AlRuO3 (space group Pm-3m) | revTPSS | volume per atom: 11.5 A^3/atom